DFT results

Calculations on CuV2Ge in Ama2 with DFT-PBEsol yield an enthalpy of formation of -0.1 eV per atom.

Calculations on CdAg3 in P63/mmc (+1.5% biaxial strain in the (0001) plane, other dimensions held) with hybrid DFT (HSE06) yield a calculated bandgap of 0.0 eV.

With DFT-PBEsol, we obtain for CsBrCl2 (cesium dichlorobromide) in P6_3/mmc (remark: doubtful) a hole effective mass m_h* harmonically averaged over directions of 2.118 m₀.

Calculations on CH4 in I-43m with r²SCAN+D3(BJ) (remark: doubtful: two programs disagree under rVV10) yield a softest optical mode frequency at q = 0 (negative if unstable) of 187.6 1/cm.

Calculations on CaSe2 in Pnnm with SCAN+rVV10 yield a cell volume per atom of 29 Å^3/atom.

With hybrid DFT (HSE06), we obtain for AlBaBO3F2 in P6_3/m (at 12 GPa) a conduction-band effective mass of 0.90 m₀.

With PBEsol+SOC, we obtain for V7Sn in I4/mmm a density of states within about 0.2 eV of the Fermi energy of 1.307 states/eV per atom.

With vdW-DF3-opt1, we obtain for Ge2SeTe in Pmn2_1 a hole effective mass m_h* harmonically averaged over directions of 0.227 m₀.

Calculations on GaTi6Si in P-6m2 with hybrid DFT (HSE06) yield a density of states within about 0.2 eV of the Fermi energy of 0.396 states/eV per atom.

With DFT-PBEsol, we obtain for Fe2PtAlC in P4/mmm (on the lattice of Fe2NiAlC) a total magnetic moment per atom of 0.2 μB per atom.

With rVV10, we obtain for MoZrTi2Te8 in P2/m an enthalpy of formation of -0.5 eV per atom.

With HSE06+D3, we obtain for In2TeSe in P-6m2 (P-6m2 order with 33% unlike pairs) a calculated bandgap of 0.7 eV.

With PET-OMat-S (machine-learned potential), we obtain for delta-Al3Pd2 in P-3m1 a bulk modulus B_0 of 126 GPa.

Calculations on BCl3 (boron trichloride) in P6_3/m (at 8 GPa) with PBEsol+D3 yield a bulk modulus B_0 of 52 GPa.

With WC, we obtain for Cd2Mg2TeSe3 in Fmm2 (remark: doubtful: it includes the strain energy of another functional's geometry) a relative energy vs. C2 ordering of -0.167 meV per atom.

Calculations on PdNiLa4N4 in Cmmm (+3.6% biaxial strain in the (001) plane) with DFT (r2SCAN) yield a lattice parameter along the a axis of 5.483 Å, a lattice parameter b of 12.94 Å, a c-axis length of 5.165 Å, a theoretical density of 7.039 g/cm3, a mean distance to the closest neighbouring atom of 2.222 Å and a minimum distance from Pd to its nearest neighbors of 2.141 Å.

With DFT (LDA), we obtain for AlInTe2 in R3m a cell volume per atom of 27 Å^3/atom.

Calculations on infinite-layer YNiO2 in P4/mmm with DFT (r2SCAN) (remark: doubtful) yield a maximum local spin moment of 0.868 μ_B.

With DFT (LDA), we obtain for Au5PbGe in P4/mmm (remark: without LO-TO splitting) a maximum zone-center phonon frequency (no LO-TO splitting) of 190 1/cm.

Calculations on ZrMnAuS4 in Imma with mBEEF (remark: doubtful: it includes the strain energy of another functional's geometry) yield an enthalpy of formation of -1.0 eV per atom.

Calculations on CuNpSe2 in P2_1/c with hybrid DFT (HSE06) yield a total magnetic moment per atom of 1.0 μB per atom.

With r²SCAN+D3(BJ), we obtain for ZnCd5S3Se3 in P3m1 a cell volume per atom of 26 Å^3/atom.

Calculations on Hf3Zr3PtPd in R3 with PET-OMat-S (machine-learned potential) yield an enthalpy of formation of -0.4 eV per atom.

With DFT (r2SCAN), we obtain for SnPb4Se3Te2 in R3m (+0.75% biaxial strain in the (11-20) plane) (remark: doubtful: the cells may differ in a second way, such as a distortion that only some of them made, so their differences needn't come from the stated change) a calculated direct band gap of 0.684 eV.

Calculations on Pd7Pt3Fe2 in C2/m with optB86b-vdW yield a total magnetic moment per atom of 0.8 μB per atom.

With DFT-PBEsol, we obtain for L21 Co2MnSi (+1.2% biaxial strain in the (001) plane) a density of states within about 0.2 eV of the Fermi energy of 0.303 states/eV per atom, an average v_F of 5.171 10⁵ m/s, a spin polarization around the Fermi energy of 98.13 %, a maximum local spin moment of 2.852 μ_B, a ΔE vs. the undeformed cell of 3.146 meV per atom and a half-trace of the in-plane stress tensor (compression negative) of 3.854 GPa. As measured, unstrained Co2MnSi (Heusler, Fm-3m) has an ordered moment of 3.57 μB (for Mn).

Calculations on Sc2KRbAs2O in I4mm with SevenNet-l3i5 (machine-learned potential) yield an enthalpy of formation of -1.5 eV per atom.

With GW (G0W0@r²SCAN), we obtain for SnRb2Cl4I2 in I4/mmm a calculated direct band gap of 3.656 eV and a median energy of optical transitions of 10.46 eV.

Calculations on ZnHgSe2 in Cm (-0.75% uniaxial strain along [11-20]) with hybrid DFT (HSE06) yield a cell volume per atom of 26 Å^3/atom.

With SOGGA, we obtain for Ag3Pt in P6_3/mmc (started as Cmcm) a softest optical mode frequency at q = 0 (negative if unstable) of -39.57 1/cm.

Calculations on RbSc5Te8 in C2/m (-2% uniaxial strain along [100]) with hybrid DFT (HSE06) yield a calculated bandgap of 1.0 eV.

Calculations on Sc4S3 in Cmmm with DFT (r2SCAN) yield a lattice parameter along the a axis of 7.240 Å, a lattice parameter b of 10.21 Å, a c-axis length of 3.642 Å, a theoretical density of 3.404 g/cm3, a mean distance to the closest neighbouring atom of 2.553 Å and a minimum distance from Sc to its nearest neighbors of 2.551 Å.